Q: What does r²SCAN+rVV10 give for Ta at the As position (6-fold site) in As2Se3 (space group #12) (1 in 12)?
A: The substitution energy is -1.03 eV.